Simulation summary

## PtS3SnTe in P3m1, +0.8% uniaxial strain along [11-20]
DFT-LDA results
calculated energy gap: 0.00 eV

## AgMoP2S6 in P2/c
PBEsol+DMFT results
maximum dynamically screened moment of a d shell in the paramagnetic state: 0.493 Bohr magnetons
largest instantaneous d-electron local moment: 1.812 Bohr magnetons
quasiparticle mass enhancement factor m*/m_b: 1.735

## Fe2PtAlC in P4/mmm
HSE06 hybrid DFT results
net magnetic moment μ: 1.03 μ_B/atom

## ZnGa2GeO6 in P-3m1
BEEF-vdW results
lowest ω_opt(Γ) (< 0 if imaginary): 46.64 1/cm

## Ti4IrRh3As4 in P-43m, on the lattice of Hf4IrRh3As4
DFT (PBEsol) results
elastic stiffness constant C44: 64.78 GPa
Poisson's ratio ν_H in the Hill approximation: 0.298
polycrystalline longitudinal sound velocity: 4.889 km/s
transverse sound velocity v_t of the polycrystalline aggregate: 2.622 km/s
Debye temperature (elastic): 331.6 K

## NiCu4Ag4 in I4/mmm
PET-OMat-S (machine-learned potential) results
lowest ω_opt(Γ) (< 0 if imaginary): 79.49 1/cm

## Be2MgS5Zn2 in R3m, R3m order with 40% unlike pairs
HSE06 hybrid DFT results
energy difference ΔE with respect to the R3m arrangement having 20% dissimilar-atom pairs: -2.798 meV per atom

## cadmium tin diarsenide (CdSnAs2) in Ama2
GAM results
DOS within ~0.4 eV of E_F: 0.177 states/eV per atom

## CuPo2Rb2 in Ibam, +1% biaxial strain in the (001) plane
r2SCAN meta-GGA results
cell volume per atom: 40.9 Å³ per atom

## GaPu in I4/mmm, +1.5% uniaxial strain along [110]
DFT (PBEsol) results
cell volume per atom: 20.4 Å³ per atom

## Cd2Zn3S3Se2 in R3m, +2.4% uniaxial strain along [0001], other dimensions held
DFT (PBEsol) results
mean nearest-neighbour distance: 2.413 Å
shortest center-to-vertex distance in the Zn coordination polyhedron: 2.336 Å
largest Zn–ligand distance in the first coordination shell: 2.471 Å

## Ag2S3SeSnSr in P1, +1.5% uniaxial strain along [010]
HSE06 hybrid DFT results
largest Sr–ligand distance in the first coordination shell: 3.570 Å
mean strain normal to the load axis: -0.472 %

## Co3Cu6Ni2Rh in I4/mmm
HSE06 hybrid DFT results
remark: doubtful
cell volume per atom: 12.3 Å³ per atom

## Br2CuFeI2 in P1
HSE06 hybrid DFT results
largest Cu–ligand distance in the first coordination shell: 2.609 Å

## fluorite calcium difluoride
r2SCAN meta-GGA results
hole effective mass m_h* harmonically averaged over directions: 2.001 m₀

## Ag2Ba2InS2Se4Y in C2/m, +1.5% uniaxial strain along [100]
HSE06 hybrid DFT results
calculated energy gap: 1.40 eV